DFT results

r²SCAN run on amorphous In-Zn oxide (In:Zn = 1:3), O atom (bonded to 1 In and 3 Zn at 1.97 to 2.22 Å), defect-free, quenched sample 1 (remark: such values missed their lab check; a learned potential made the glass) finished: ¹⁷O QCC (C_Q) = 2.59 MHz, EFG asymmetry parameter η = 0.67
r²SCAN run on non-crystalline In-Ga oxide of metal composition In:Ga = 1:2, O atom (of a hydroxyl; neighbours In at 2.11 Å (which has 6 O), In at 2.24 Å (5 O); H at 0.976 Å; 0.98 Å from the defect) at interstitial H (charge -1; as a hydroxyl; nearest metals In at 2.6 Å, In at 2.7 Å, Ga at 2.9 Å, Ga at 3.0 Å and Ga at 3.2 Å) (remark: not checked against measurements; a learned potential made the glass; metals trap two of the electrons, and in HSE06 such forms are almost never as stable as charge +1; includes a lasting rearrangement of the glass; without the cell's charged background, about 0.2 eV higher per unit of positive charge; with the core hole its sign may differ) finished: O 1s binding energy shift in the initial-state approximation, relative to the O mean in the pristine film = -0.12 eV, defect-induced initial-state shift in the O 1s binding energy of the same atom = 0.26 eV
r²SCAN run on the Σ17 (410)[001] symmetric tilt grain boundary in fcc Rh (remark: not checked against measurements) finished: work of separation into two free surfaces = 3.92 J/m²
RPBE//rev-vdW-DF2 run on Rh(CH2CHCH2)2* -> Rh(CH2CHCH2)(CH2CCH2)* + H* on RhSi(011) with the MnP structure, Si-terminated, in the b < a < c setting (remark: the barrier may be too low, as DFT didn't follow the whole path) finished: reaction barrier measured from the adsorbed reactant = 1.21 eV